Computed values

1. Al5CuIr4 (space group P4/mmm), Fe_Cu, 1 of 4 replaced: PBEsol density of states within about 0.4 eV of the Fermi level 0.237 states/eV per atom, spin polarisation near the Fermi level -1.76 %, net spin moment of the cell 0.824 μB, largest spin moment on one atom 0.911 μB
2. In3MoZr4 (space group P4/mmm), v_In (q = 0) (12-fold site), 32-site supercell: r2SCAN density of states within about 0.4 eV of the Fermi level 0.602 states/eV per atom